Formula	System	Method	Remark	Result
reaction Ir(EtCp)(chd)* → Ir(EtCp)* + chd* on Ir(211) precovered with 7.7 CO per nm²	1.82 nm² cell, chd: 1,3-cyclohexadiene	harmonic transition-state theory on RPBE//rev-vdW-DF2	an adsorbate's ring lies on the surface, and has nearly left its metal; the barrier may be far too high, as the path may not begin at the reactant's lowest pose; the saddle has no imaginary mode on a rigid slab; may be too fast, as any rise to the separated fragments isn't counted; the reactant is unbound in this method, so this means little	log10 of the forward rate coefficient in s⁻¹ at 200 °C 5.4; log10 of the forward rate coefficient in s⁻¹ at 300 °C 7.0; log10 of the forward rate coefficient in s⁻¹ at 400 °C 8.1
the reaction CH3CH2OH* → CH3CH2O* + H* on Rh(111) precovered with 3.0 PF3 per nm²	1.01 nm² cell	harmonic transition-state theory on RPBE//rev-vdW-DF2	the reactant is unbound in this method, so this means little	log10 of the forward rate coefficient in s⁻¹ at 200 °C 5.5; log10 of the forward rate coefficient in s⁻¹ at 300 °C 6.8; log10 of the forward rate coefficient in s⁻¹ at 400 °C 7.8
the reaction Mo(PhEt)2* → Mo(PhEt)* + PhEt* on Mo(321) precovered with 9.0 NH per nm²	1.67 nm² cell, PhEt: ethylbenzene	harmonic transition-state theory on optB88-vdW//rev-vdW-DF2	the same calculation in rev-vdW-DF2 missed its lab check on clean surfaces' barriers; the saddle has no imaginary mode on a rigid slab; the layer rearranges into a higher form than its reference, and a lower one may exist; the search may have missed a lower arrangement of the layer; getting through the layer probably has a higher barrier; may be too fast, as any rise to the separated fragments isn't counted	log10 of the forward rate coefficient in s⁻¹ at 200 °C 8.3; log10 of the forward rate coefficient in s⁻¹ at 300 °C 8.7; log10 of the forward rate coefficient in s⁻¹ at 400 °C 9.1; log10(reaction probability per collision from the gas) at 300 °C, site blocking by the layer ignored -1.7
reaction Ru(CH2CHCH2)2(cod)* → Ru(CH2CHCH2)2* + cod* on Ru(0001) precovered with 10.1 H per nm²	1.59 nm² cell, cod: 1,5-cyclooctadiene	harmonic transition-state theory on RPBE//rev-vdW-DF2	the search may have missed a lower arrangement of the layer; DFT didn't follow the whole path; may be too fast, as any rise to the separated fragments isn't counted; the reactant is unbound in this method, so this means little	log10 of the forward rate coefficient in s⁻¹ at 200 °C -6.3; log10 of the forward rate coefficient in s⁻¹ at 300 °C -2.7; log10 of the forward rate coefficient in s⁻¹ at 400 °C -0.2